Computed values

When InGa3N4 (Cm) is calculated with DFT-r2SCAN, the ρ is 6.37 g/cm³, the E_compound − E_competing phases is 55 meV atom⁻¹ and the cohesive energy Ec is 4.22 eV/atom.
We ran DFT-r2SCAN on tetragonal Y₂Ge₂O₇ and found that its ρ is 5.01 g/cm³, its E_compound − E_competing phases is 8 meV atom⁻¹ and its cohesive energy Ec is 6.11 eV/atom.
When the (101̄7) facet of CeNaS₂ (R3̄m) is calculated with DFT-r2SCAN, the surface energy γ is 0.50 J m-2.
We ran DFT-r2SCAN on AgNi₂Zr₂ (P4/mbm) and found that its volume per atom is 16.5 Å3/atom.